DFT results

[PET-MAD-S 1.6+D3(BJ) (machine-learned potential)] O4ScV (Cmcm, #63), Ta(V) defect, 1 of 6 replaced: substitutional energy = -1.06 eV
[PBEsol] Ag4Sc5Si (P4/mmm, #123): mean density of states in a window of roughly ±0.4 eV centred on E_F = 1.026 states/eV per atom